Simulation summary

Task: estimate the TASK result for V_O near the SiO2/4H-SiC(1-100) interface (d = 2.6 Å from interface 2 into a-SiO2, local coordination 2 × Si) (remark: one site in one model; shallow levels aren't counted).
Answer: stable charge state q for all Fermi levels in the 4H-SiC gap 0.00 e